First-principles data

Q: What does vdW-DF3-opt1 give for Ta2Sn3S10 (space group P-3m1, no. 164) (remark: doubtful: it includes the strain energy of another functional's geometry)?
A: The ΔHf is -0.76 eV/atom.

Task: estimate the r2SCAN result for PbSn5S6 (space group C2/m, no. 12).
Answer: ΔHf -0.44 eV/atom

Q: What does rev-vdW-DF2 give for LuHBrI (space group P-3m1, no. 164) (P-3m1 order with 15% unlike pairs)?
A: The ΔHf is -1.50 eV/atom.

Q: What does PET-OMat-S (machine-learned potential) give for Ni8GaGe2 (space group Immm, no. 71)?
A: The ΔHf is -0.25 eV/atom.

Q: What does r2SCAN+rVV10 give for ScInTe3 (space group Cmc21, no. 36) (remark: doubtful: it includes the strain energy of another functional's geometry)?
A: The ΔHf is -0.92 eV/atom.

Task: estimate the LDA result for CuCd2GaTe4 (space group Pmn21, no. 31) (remark: doubtful: it includes the strain energy of another functional's geometry).
Answer: ΔHf -0.24 eV/atom

Q: What does PET-MAD-S 1.6 (machine-learned potential) give for TiMo3Se6Te2 (space group Cm, no. 8) (remark: doubtful: it includes the strain energy of another functional's geometry)?
A: The ΔHf is -0.71 eV/atom.

Q: What does r2SCAN give for Zn4Sn2Te3Se3 (space group C2/m)?
A: The ΔHf is -0.37 eV/atom.

Task: estimate the MS2 result for Cs2NaVI6 (space group P-3m1) (remark: doubtful: it includes the strain energy of another functional's geometry).
Answer: ΔHf -1.31 eV/atom

Q: What does HSE06 give for TaPt (space group Pmma)?
A: The ΔHf is -0.74 eV/atom.

Task: estimate the RPA@r2SCAN result for NaBaCdBi (space group F-43m, no. 216).
Answer: ΔHf -0.59 eV/atom

Task: estimate the HSE06 result for MoCo3Si5 (space group P3m1, no. 156) (remark: doubtful: it includes the strain energy of another functional's geometry).
Answer: ΔHf -0.25 eV/atom